DFT results

crystal  space group  functional  result
MgHf2Ga2  P4/mbm  DFT-r2SCAN  principal EFG component V$_{zz}$ at the Mg site 0.41 ×10²¹ V/m²; quadrupole asymmetry parameter for magnesium 0.00; unsigned quadrupole coupling constant (QCC) of Mg 1.96 MHz; max. NQR freq. (Mg) 0.588 MHz; principal EFG component V$_{zz}$ at the Hf site 14.9 ×10²¹ V/m²; quadrupole asymmetry parameter for hafnium 0.67
Ag5SbO4  C2/m  DFT-r2SCAN  average Ag Bader charge 0.38 e; average Sb Bader charge 2.94 e; average O Bader charge -1.21 e
V$_{2}$W$_{3}$Mo$_{2}$  C2/m  DFT-r2SCAN  V-3d N(E$_{F}$) per eV per V atom 0.59; W-5d N(E$_{F}$) per eV per W atom 0.29; Mo-4d N(E$_{F}$) per eV per Mo atom 0.27
Mo2Ni3Si  Amm2  DFT-r2SCAN  net spin moment 0.1 μB/atom
Rb₃UI₂Br₆  No. 12  r2SCAN+U  on-site magnetic moment m_U 1.34 μB; on-site magnetic moment m_I -0.04 μB
KRhPaS$_{3}$  Cmcm  DFT-r2SCAN  reflectivity for light of wavelength 450 nm 26 %; reflectivity for light of wavelength 550 nm 28 %; reflectivity for light of wavelength 633 nm 30 %; reflectivity for light of wavelength 650 nm 31 %
CaNi$_{2}$Cu$_{4}$  I4/mmm  DFT-r2SCAN  interband imaginary permittivity ε″ at 3 eV 11; interband imaginary permittivity ε″ at 5 eV 5.8
HfZrP$_{2}$  P$\bar{3}$m1  DFT-r2SCAN  N(E$_{F}$) with SOC 0.29 per eV per atom; cohesive energy E$_{c}$ including the spin-orbit interaction 6.09 eV per atom